DFT results

According to HSE06 on r2SCAN geometries, an O atom (bonded to 2 In and 1 Ga; 2.99 Å from the defect) at interstitial H (charge -1; as H on metal; nearest metals In at 1.9 Å, In at 1.9 Å, Zn at 2.9 Å, Ga at 3.1 Å and Zn at 3.7 Å) in amorphous InGaZnO4 (cooled at 270 K/ps) (remark: such values missed their lab check; a learned potential made the glass; usually not the lowest form at this charge) has an oxygen-17 quadrupolar coupling C_Q of 5.79 MHz.